[DFT-r2SCAN] Th2C2Sb (C2/c), (31-1) surface: work function Φ = 3.08 eV
[DFT-r2SCAN] Cu2ZnSe2S (Cmc21), (010) surface: work function Φ = 5.85 eV
[DFT-r2SCAN] Mn2CoGe (Imm2), (100) surface: work function Φ = 3.89 eV
[DFT-r2SCAN] orthorhombic Zn5Ni4La2(131) slab (Fmmm), spin polarisation off: work function Φ = 3.47 eV
[DFT-r2SCAN] tetragonal Co2Fe(103) slab (P4/mmm): work function Φ = 4.84 eV
[DFT-r2SCAN] A15 Mo3Ge (Pm-3n), (111) surface: work function Φ = 4.14 eV
[DFT-r2SCAN] rhombohedral Zr5Al2N3(01-18) slab (R-3m): work function Φ = 3.21 eV
[DFT-r2SCAN] hexagonal AlPtTi(10-12) slab (P63/mmc): work function Φ = 4.35 eV
[DFT-r2SCAN] hexagonal MnGe (manganese monogermanide) (P63/mmc), (11-23) face: work function Φ = 4.27 eV
[DFT-r2SCAN] rock-salt indium monophosphide(100) slab: work function Φ = 4.71 eV; vs experiment: InP (F-43m): work function 4.65 eV ((100) face, cleaned and annealed surface, UV photoemission)
[DFT-r2SCAN] rhombohedral Co12NdB6(10-10) slab (R-3m): work function Φ = 4.78 eV
[DFT-r2SCAN] orthorhombic Al2CoFe2B2(061) slab (Cmmm): work function Φ = 4.74 eV
[DFT-r2SCAN] tetragonal In6Ba(201) slab (P4/nbm): work function Φ = 3.75 eV
[DFT-r2SCAN] orthorhombic Mn4TmSi2(010) slab (Cmmm): work function Φ = 3.27 eV
[DFT-r2SCAN] D019 PtCo3(20-21) slab: work function Φ = 4.84 eV
[DFT-r2SCAN] triclinic Mn5Ge(2-11) slab (P-1): work function Φ = 4.01 eV
[r²SCAN+rVV10] hexagonal Sc2GeN(21-30) slab (P63/mmc): work function Φ = 2.97 eV
[DFT-r2SCAN] hexagonal ZnEuGe(0001) slab (P63/mmc): work function Φ = 1.97 eV
[DFT-r2SCAN] tetragonal ZnZr2(103) slab (I4/mmm): work function Φ = 4.18 eV
[r²SCAN+rVV10] monoclinic Fe5Ge2(31-1) slab (C2/m): work function Φ = 4.66 eV
[DFT-r2SCAN] orthorhombic CuZr2Ge4(171) slab (Cmcm): work function Φ = 4.40 eV
[DFT-r2SCAN] TiGe (Pnma), (110) surface: work function Φ = 4.05 eV
[DFT-r2SCAN] orthorhombic RhNi2P(112) slab (Cmcm), spin polarisation off: work function Φ = 4.94 eV
[DFT-r2SCAN] tetragonal Cu2CaP2(116) slab (I4/mmm): work function Φ = 4.02 eV
[DFT-r2SCAN] tetragonal FeNb2B2(100) slab (P4/mbm): work function Φ = 4.33 eV
[DFT-r2SCAN] tetragonal Ag8Ir(411) slab (I4/mmm): work function Φ = 4.38 eV
[DFT-r2SCAN] trigonal SnSiTe3(10-13) slab (P-31m): work function Φ = 5.06 eV
[DFT-r2SCAN] rhombohedral AlFe2Y(01-15) slab (R-3m): work function Φ = 3.36 eV
[DFT-r2SCAN] FeRh6B3 (Cmc21), (110) surface: work function Φ = 4.68 eV
[DFT-r2SCAN] rhombohedral Tl2Au7(0001) slab (R-3m): work function Φ = 4.08 eV
[DFT-r2SCAN] hexagonal Zr5Sb4(11-22) slab (P63/mcm): work function Φ = 4.02 eV
[DFT-r2SCAN] TaPd (P4/nmm), (001) surface: work function Φ = 4.87 eV